DFT results

hydroxylated monoclinic ZrO2(-111), with 4.5 bridging OH per nm², after replacing 4.5 OH per nm² by Cl, 1.33 nm² cell by r²SCAN+rVV10 → mean net atomic charge (Bader) of added Cl with 2 Zr neighbours -0.69 e, average Cl–Zr distance for added Cl with 2 bonded Zr neighbours 2.667 Å
gaseous (allyl)(cyclopentadienyl)palladium (PdCp(allyl)), C atom (bonded to H, 2 C and Pd; C-C 1.40 to 1.44 Å, C-Pd 2.41 Å; one of 5 alike), in the isolated-molecule limit by r²SCAN on r²SCAN+rVV10 geometries → Bader effective charge of carbon in the ground state -0.11 e, net Bader charge of the core-ionized carbon atom, core-hole charge included -1.23 e, range (max − min) of C 1s shifts over like atoms in the initial-state approximation 0.28 eV
ring-C6 adsorbed on Si-terminated tetragonal MoSi2(112), ring-C6: a ring of bare carbon atoms by rev-vdW-DF2 (remark: this method missed its lab check; a pose that displaces a surface atom is lower) → ΔE_f [CH4(g)/H2(g) reference] 11.98 eV
(Ca, Si)-codoped w-AlN with Ca on 16.7% and Si on 16.7% of cation sites, film orientation (0001), -1% biaxial strain, single quasi-random Al32Ca8Si8N48 supercell, mono-domain by r²SCAN+rVV10 (remark: not checked against measurements) → elastic modulus C11 327 GPa, elastic modulus C12 140 GPa, elastic modulus C13 103 GPa, elastic modulus C33 312 GPa, elastic modulus C44 88 GPa
adsorbate-free Cu(111), Ge atom (in Br2Ge; bonded to 2 Br, and to 3 Cu of the surface) of reacted GeBr4 (split into Br2Ge (on Cu) and 2 × Br (on Cu)), at a coverage of 1.14/nm² by RPBE ΔSCF on r²SCAN+rVV10 geometries (remark: not checked against measurements; a 3p hole stands in for the 3d one; other products may be lower) → ΔBE(Ge 3d5/2) vs. Ge bonded to 4 Br in gas-phase GeBr4, after adding the work function Φ of the adsorbate-free surface -4.35 eV
SmScO3 with the ilmenite structure, fully relaxed, space group R-3 by r²SCAN+rVV10 (remark: not checked against measurements; the ilmenite-type cell's phonons weren't tested) → average length of the bonds to samarium 2.334 Å, effective coordination number of Sm 5.7, average length of the bonds to scandium 2.128 Å, effective coordination number of Sc 5.9
porous organosilicate glass (SiCOH) with two methyl groups to three Si (modelled as Si27C18O45H54), reaction Si-CH3 + HF → Si-F + CH4 of one molecule with one Si-CH3 bond, at one 1.84 Å bond picked as typical, with the attacked Si bonded to 3 O and 1 C, and the leaving C to 3 H and 1 Si at angles of 111°, 111° and 111° to the bond by r²SCAN+rVV10 (remark: barely checked against measurements; the glass is a bond-switching model; probably about 0.2 eV too low, to judge by coupled cluster on molecules) → relative TS energy ΔE_TS (w.r.t. the gas-phase reactant and guest-free glass) 1.40 eV, activation barrier ΔE‡ referenced to the molecule's most stable precursor state at the bond 1.74 eV
gas-phase reaction ReCp(CO)2(N2) → ReCp(CO)2 + N2 by a collision-limit estimate on r²SCAN-D4//PBE0-D3(BJ) (remark: not checked against measurements) → upper-bound log10 k(p→∞) at 200 °C, with k in s⁻¹ -1.4, upper-bound log10 k(p→∞) at 300 °C, with k in s⁻¹ 1.9, upper-bound log10 k(p→∞) at 400 °C, with k in s⁻¹ 4.2
wurtzite InN (P63mc), P dopant on a N site by DFT-HSE06 (remark: a further charge may be stable; this method missed its lab check) → single stable charge state of the dopant 0.00 e
gas-phase dissociative ionization e⁻ + InMe2(SMe) → InMe(SMe) + CH3⁺ + 2 e⁻ by ωB97M-V//ωB97X-D3(BJ) (remark: not checked against measurements) → thermochemical threshold E_th(0 K) 12.44 eV
H interstitial in an amorphous Ga-Zn mixed oxide (Ga:Zn = 2:1 by moles of metal), site-averaged by DD-PBE0 (remark: a learned potential made the glass; not checked against measurements; in r2SCAN it would probably ionise first at some sites) → E_a,min of a single metal-to-metal H hop, q = -1 0.86 eV
the gas-phase abstraction Ir(acac)(cod) + H → Ir(cyclo[CH2CH2CHCHCH2CHCHCH])(acac) + H2, acac: acetylacetonate, cod: 1,5-cyclooctadiene by transition-state theory with Eckart tunneling on PBE0-D3(BJ)//ωB97X-D3(BJ) (remark: not checked against measurements) → log10 k at 100 °C (high-pressure limit, k in cm³ molecule⁻¹ s⁻¹) -11.2, log10 k at 200 °C (high-pressure limit, k in cm³ molecule⁻¹ s⁻¹) -11.0, log10 k at 300 °C (high-pressure limit, k in cm³ molecule⁻¹ s⁻¹) -10.9, log10 k at 400 °C (high-pressure limit, k in cm³ molecule⁻¹ s⁻¹) -10.8
Ru (P63/mmc), Ar at an Ru lattice site, (0001)⟨11-20⟩ edge dislocation,, 1/3⟨11-20⟩(0001) slip system, line direction ξ = ⟨1-100⟩, 1 defect per 9.3 Å of line length by DFT-PBEsol → shortest bond length of Ar at the dislocation core 2.51 Å, Löwdin Q(Ar), core site 0.32 e, lowest-energy site to core center distance 1.9 Å, Voronoi excess volume of its most favourable core site before segregation 8.9 %
electron-induced heterolytic cleavage AlClBr → AlCl⁺ + Br⁻ in the gas phase by r²SCAN-D4//ωB97X-D3(BJ) (remark: not checked against measurements) → thermochemical threshold E_th(0 K) 8.34 eV
gaseous W(CO)5(OH2) by PBE0-D3(BJ) → dipole moment 6.09 D, orbital energy of the HOMO -6.35 eV, calculated ε_LUMO − ε_HOMO 3.90 eV, ZPE 175.5 kJ mol⁻¹, standard-state entropy at 298 K 510 J/(mol K), harmonic frequency of the mode with the highest IR intensity 2051 cm^-1
lone Rh adatom on an Bi-doped Rh(111) surface (1/4 of top-layer sites substituted) by RPBE (remark: not checked against measurements; the added element's arrangement is assumed) → minimum activation energy for surface diffusion by hopping 0.529 eV, surface exchange barrier 0.575 eV